crystal & case & method & remark & Rh-for-Si substitution energy vs. solid rhodium and silicon [eV] \\
\hline
Rh substituting for one Si atom 5.1 Å below the Si-terminated (021) surface of TiSi$_2$ in the C49 structure & a < c < b setting & BEEF-vdW on rescaled rev-vdW-DF2 geometries & the same calculation in rev-vdW-DF2 missed its lab check on pure metals; the real surface would probably be partly covered by its own adatoms & 0.04 \\